First-principles data

[B3LYP-D4/C-PCM] first activated complex formed when an aqueous HF₂⁻ ion breaks the tin–oxygen bond of the SnO₂ model compound Sn(OH)F₂-OSn(OH)₃, 3 further explicit waters, etchant at 1 mol/L, a path on which the metal first binds the new group; at this point: Sn-F forms and H transfer: interatomic distance r(Sn-O) for the bond to the departing group = 2.116 Å, magnitude of the unstable-mode frequency = 67 cm-1, d(Sn–F) of the forming bond = 3.245 Å, forming bond–leaving group bond angle = 89 deg